monoclinic MnNi2Te6 [C2/m]; r²SCAN+rVV10; volume 24.8 Å³ per atom
monoclinic Sn3InRh2Ca2 [Cm]; DFT-r2SCAN; volume 22.2 Å³ per atom
monoclinic CuBiKCl6 [C2]; r²SCAN+U+rVV10; volume 28.7 Å³ per atom
Ca3P4 [Fdd2]; DFT-r2SCAN; volume 22.4 Å³ per atom
tetragonal Pd2SrGe2 [I4/mmm]; DFT-r2SCAN; volume 19.9 Å³ per atom
orthorhombic SnIr2RhMg2Y3 [Amm2]; DFT-r2SCAN; volume 20.8 Å³ per atom
tetragonal Al2CuRh2NiTi2 [P-4m2]; DFT-r2SCAN; volume 13.6 Å³ per atom
tetragonal ZrSc2P2 [P4/mbm]; DFT-r2SCAN; volume 18.2 Å³ per atom